Calculated properties

Task: estimate the HSE06+D3(BJ) result for PtTeS [P3m1] (remark: doubtful: the cell and its end members may not have kept one structure).
Answer: energy of mixing from PtS2 and PtTe2 in the P-3m1 structure 43.53 meV/atom